compound & space group & case & functional & remark & E_f [eV atom⁻¹] & observed \\
\hline
hexagonal Pd2Ge & P-62m & - & DFT-r2SCAN & doubtful: it includes the strain energy of another functional's geometry & -0.53 & - \\
Cs2PtF6 & Fm-3m & - & r2SCAN+SOC & - & -2.42 & - \\
InGaAlP3 & P3m1 & - & RPBE+D3 & doubtful: it includes the strain energy of another functional's geometry & -0.43 & - \\
ZrSnSe4 & P2/m & - & optB88-vdW & doubtful: it includes the strain energy of another functional's geometry & -0.81 & - \\
CuAlSe2 & Amm2 & 2D slab, 1-layer slab & DFT-PBE & doubtful: it includes the strain energy of another functional's geometry & -0.34 & - \\
PtNiGeSi & Pmn21 & - & SevenNet-0 (machine-learned potential) & - & -0.51 & - \\
CuAu & C2/m & - & DFT-PBE & - & -0.02 & CuAu (phase not stated): formation enthalpy -4.46 kcal/mol, or -0.0967 eV/atom (298.15 K) \\
SrHfO3 & Imma & - & MACE-MPA-0 (machine-learned potential) & - & -3.56 & SrHfO3 (monoclinic): formation enthalpy -1783.6 kJ/mol (298 K) \\